Simulation summary

MACE-MPA-0 (machine-learned potential) predicts that Au8 Ni1 Pt1 in P4/m has a V/N of 17.1 Å3/atom. HISS predicts that Cd3 Hg1 Te6 Zn2 in Cm ((100) plane strained biaxially by +3%) has a calculated band gap of 1.51 eV.